Computed values

Task: estimate the DFT (r2SCAN) result for Ba2SrZn6 (P6/mmm).
Answer: Im ε_inter at ħω = 0.5 eV 57, Im ε_inter at ħω = 0.75 eV 39, Im ε_inter at ħω = 1 eV 32, Im ε_inter at ħω = 1.25 eV 22, Im ε_inter at ħω = 1.5 eV 15 and Im ε_inter at ħω = 2 eV 7.6

Task: estimate the DFT (r2SCAN) result for Sn-119 Mossbauer data on BaAgAlSn2 (I-4m2).
Answer: Sn isomer shift relative to CaSnO3 or SnO2 1.89 mm/s, ΔE_Q(Sn) 1.08 mm/s, electric field gradient V_zz at Sn 11.4 ×10²¹ V/m² and asymmetry parameter of the electric field gradient at Sn 0.98

Q: What does r2SCAN+rVV10 give for CdGa2Se3S (P1)?
A: The m_e* is 0.19 m₀.

Task: estimate the DFT (r2SCAN) result for Mn2Pt9Sn (P4/mmm).
Answer: ⟨V_Bader⟩(Mn) 9.6 Å³, ⟨V_Bader⟩(Pt) 16.9 Å³ and ⟨V_Bader⟩(Sn) 13.3 Å³

Q: What does DFT (r2SCAN) give for Hf4NbC5 (R-3m)?
A: The plasma energy ħω_p is 4.07 eV, the rms electron group velocity at E_F is 6.09 ×10⁵ m/s, the electrical resistivity times electron MFP is 18.6 ×10⁻¹⁶ Ω m², the minimum unscreened plasma frequency is 3.68 eV, the maximum plasma energy ħω_p is 4.25 eV and the product of resistivity and electron mean free path along the most favourable axis is 16.9 ×10⁻¹⁶ Ω m².

Q: What does DFT (r2SCAN) give for Ca2RhIrN2 (Pmmm)?
A: The DOS at the Fermi level (SOC included) is 0.40 per eV per atom and the cohesive energy per atom with spin-orbit coupling (SOC) is 4.97 eV atom⁻¹.

Task: estimate the r2SCAN+rVV10 result for C4H4N6O2 (P21/c).
Answer: electron density-of-states effective mass 4.3 m₀, effective density of states for electrons at room temperature 2.2e+20 per cm³, CB1–CB2 separation 0.28 eV, hole effective mass 4.4 m₀, DOS effective mass m*_DOS (holes) 9.9 m₀ and N_V (300 K) 7.8e+20 per cm³

Q: What does DFT (r2SCAN) give for CaPt3P (I4mm)?
A: The reflectivity for light of wavelength 450 nm is 52 %, the reflectivity for light of wavelength 550 nm is 50 %, the reflectivity for light of wavelength 633 nm is 57 % and the reflectivity for light of wavelength 650 nm is 58 %.